Calculations on CdLi6Cl8 (space group Fm-3m) with PET-MAD-S 1.6 (machine-learned potential) yield a G_Hill of 19.06 GPa, an E_Hill of 47.52 GPa, a stiffness matrix element C11 of 51.78 GPa, a stiffness matrix element C12 of 21.00 GPa, a stiffness matrix element C44 of 21.99 GPa and a Voigt-Reuss-Hill Poisson ratio ν_VRH of 0.247.
With SevenNet-0 (machine-learned potential), we obtain for ZrHfAl4C5 (space group R3m) a G_Hill of 102.8 GPa, an E_Hill of 256.6 GPa, a stiffness matrix element C11 of 331.5 GPa, a stiffness matrix element C12 of 133.5 GPa, a stiffness matrix element C13 of 73.89 GPa and a stiffness matrix element C33 of 311.3 GPa.
With PET-MAD-S 1.6 (machine-learned potential), we obtain for V2Nb3CN4 (space group Amm2) a G_Hill of 205.2 GPa, an E_Hill of 489.7 GPa, a Voigt-Reuss-Hill Poisson ratio ν_VRH of 0.193, a longitudinal acoustic velocity (polycrystalline average) of 8.564 km/s, an isotropic aggregate V_S of 5.281 km/s and an elastic Debye temperature θ_D of 801.8 K.
With MACE-MPA-0 (machine-learned potential), we obtain for ZnNi3Mn2 (space group P4/mmm) a G_Hill of 57.69 GPa, an E_Hill of 153.5 GPa, a stiffness matrix element C11 of 174.9 GPa, a stiffness matrix element C12 of 140.5 GPa, a stiffness matrix element C13 of 135.8 GPa and a stiffness matrix element C33 of 180.2 GPa.
Calculations on Pt2CoFeB4 (space group Pm) with SevenNet-l3i5 (machine-learned potential) (remark: doubtful: it relaxed to a cell whose proportions differ from the given one's by over 8%) yield a G_Hill of 64.53 GPa and an E_Hill of 178.6 GPa.
With PET-OMat-S (machine-learned potential), we obtain for ZnHgCdSe3 (space group C2221) a G_Hill of 18.23 GPa, an E_Hill of 48.40 GPa, a maximum phonon frequency at Γ (simulation cell) of 192.9 cm^-1, an energy relative to the ordered Imm2 structure of 0.195 meV atom⁻¹, a Voigt-Reuss-Hill Poisson ratio ν_VRH of 0.328 and a longitudinal acoustic velocity (polycrystalline average) of 3.417 km/s.
Calculations on VTaTi6C4 (space group Cm) with SevenNet-0 (machine-learned potential) yield a G_Hill of 66.96 GPa and an E_Hill of 172.3 GPa.
Calculations on Pd3Ag5 (space group I4/mmm) with PET-OMat-S (machine-learned potential) yield a G_Hill of 35.32 GPa, an E_Hill of 95.99 GPa, a stiffness matrix element C11 of 164.6 GPa, a stiffness matrix element C12 of 69.94 GPa, a stiffness matrix element C13 of 104.0 GPa and a stiffness matrix element C33 of 136.4 GPa.
With MACE-MPA-0 (machine-learned potential), we obtain for TiCrCN (space group Cm) a G_Hill of 130.6 GPa, an E_Hill of 329.4 GPa, a Voigt-Reuss-Hill Poisson ratio ν_VRH of 0.261, a longitudinal acoustic velocity (polycrystalline average) of 8.220 km/s, an isotropic aggregate V_S of 4.677 km/s and an elastic Debye temperature θ_D of 751.1 K.
With DFT-r2SCAN, we obtain for β-HgS (space group F-43m) a G_Hill of 13.95 GPa, an E_Hill of 38.74 GPa, a stiffness matrix element C11 of 67.18 GPa, a stiffness matrix element C12 of 53.07 GPa, a stiffness matrix element C44 of 21.97 GPa and a Voigt-Reuss-Hill Poisson ratio ν_VRH of 0.388. In experiments on it, the C11 is 81.3 GPa (β, 300 K), the C12 is 62.2 GPa (cubic) and the C44 is 26.4 GPa (cubic).
Calculations on Sn2GeSiO8 (space group C2) with MACE-MPA-0 (machine-learned potential) yield a G_Hill of 18.40 GPa and an E_Hill of 40.67 GPa.
Calculations on AsSbSeTe2 (space group Cm) with PET-MAD-S 1.6+D3(BJ) (machine-learned potential) yield a G_Hill of 18.43 GPa and an E_Hill of 46.50 GPa.